{"compound": "MnSb2F12", "system": "two-dimensional crystal", "method": "PBEsol+U", "ionisation energy [eV]": 9.38}
{"compound": "MgSn2Br6", "space_group": "P-31m", "system": "(10-10) surface, film 6.2 angstroms in thickness", "method": "DFT-PBEsol", "mean NN distance [Å]": 2.694, "vertical distance between the film's topmost and bottommost nuclei [Å]": 4.010, "minimum atomic pair distance r_min [Å]": 2.644}
{"compound": "SrPb3", "space_group": "Pm-3m", "method": "DFT (r2SCAN)", "unit-cell parameter a [Å]": 5.015, "density [g/cm³]": 9.339, "mean NN distance [Å]": 3.546, "mean interatomic distance between strontium and its 12 nearest neighbouring atoms [Å]": 3.546}
{"compound": "SrCa5", "space_group": "C2/m", "system": "(100) surface, film 9.7 angstroms in thickness", "method": "DFT-PBEsol", "calculated Eg [eV]": 0.00}
{"compound": "ordered Mg0.5Hg0.5I2", "space_group": "P21/m", "system": "two-dimensional crystal, 2-layer slab", "method": "PBEsol+D3(BJ)", "calculated minimum direct energy gap [eV]": 1.772}
{"compound": "TaMoN2", "space_group": "P-3m1", "method": "DFT-PBEsol", "unit-cell parameter a [Å]": 2.867, "c-axis length [Å]": 5.728, "density [g/cm³]": 12.42, "mean NN distance [Å]": 2.184, "minimum atomic pair distance r_min [Å]": 2.179}
{"compound": "ordered Ta0.5Nb0.5W2.5Mo0.5", "space_group": "R3m", "system": "neutral W antisite on the Ta site, 32-site supercell", "method": "optB88-vdW", "density of states N(E) averaged over approximately EF ± 0.4 eV [states/eV per atom]": 0.445}
{"compound": "HfNbS4", "space_group": "P-3m1", "system": "neutral vacant S site (next to 3 Nb), 24-site supercell", "method": "DFT (r2SCAN)", "density of states N(E) averaged over approximately EF ± 0.4 eV [states/eV per atom]": 0.283}